Calculated properties

AuSn2 (Fm-3m), (111) surface, 11.5 Å film
functional: PET-OMat-S (machine-learned potential)
surface energy per unit area: 0.30 J m-2

C40 NbGe2, (0001) face, slab thickness = 11.4 Å
functional: r2SCAN
remark: doubtful: it includes the strain energy of another functional's geometry
surface energy per unit area: 1.91 J m-2

δ-Al3Ni2, (0001) face, slab thickness = 14.6 Å
functional: PET-OMat-S (machine-learned potential)
surface energy per unit area: 1.67 J m-2

L12 YIn3, (111) face, slab thickness = 5.4 Å
functional: PET-OMAD-S (machine-learned potential)
surface energy per unit area: 0.84 J m-2

TiMoN2 (P-3m1), (10-10) surface, 9.7 Å film
functional: LDA
surface energy per unit area: 2.42 J m-2

rock-salt TiN (Fm-3m), (110) surface, 7.5 Å film
functional: PBE
surface energy per unit area: 2.67 J m-2

PdNiGe2 (Pmc21), (010) face, slab thickness = 12.0 Å
functional: PBEsol
surface energy per unit area: 1.67 J m-2

B3AlN4 (P3m1), (11-20) face, slab thickness = 5.4 Å
functional: SevenNet-l3i5 (machine-learned potential)
surface energy per unit area: -0.34 J m-2

Mo2N (R-3m), (10-11) face, slab thickness = 9.8 Å
functional: PBE
remark: doubtful: it includes the strain energy of another functional's geometry
surface energy per unit area: 2.27 J m-2

pyrite PdSe2, (100) face, slab thickness = 6.2 Å
functional: PBE
remark: doubtful: it includes the strain energy of another functional's geometry
surface energy per unit area: 0.11 J m-2

PdNiSi2 (Pmmn), (010) surface, 9.9 Å film
functional: PBEsol
surface energy per unit area: 1.57 J m-2

rocksalt GeC, (001) face, slab thickness = 6.5 Å
functional: WC
remark: doubtful: it includes the strain energy of another functional's geometry
surface energy per unit area: 0.95 J m-2